Calculated properties

Ir3Cd7 (Im-3m), (111)-plane biaxial strain: -1.5% by CHGNet 0.3.0 (machine-learned potential) → E_strained − E_unstrained 1.943 meV/atom, direction-averaged in-plane stress σ_ip (positive for tension) -1.082 GPa
PdCo3SiGe3 (Cm), (100)-plane biaxial strain: -2.4% by MACE-MPA-0 (machine-learned potential) → E_strained − E_unstrained 10.29 meV/atom, direction-averaged in-plane stress σ_ip (positive for tension) -5.111 GPa
ScAg3As2O8 (C2/m), (100)-plane biaxial strain: +2.4% by r²SCAN → E_strained − E_unstrained 5.292 meV/atom, direction-averaged in-plane stress σ_ip (positive for tension) 2.824 GPa
LaMn2Si2N (Cmmm), -0.5% uniaxial strain along [100] by MACE-MPA-0 (machine-learned potential) → E_strained − E_unstrained 0.271 meV/atom, uniaxial normal stress (compression negative) -1.237 GPa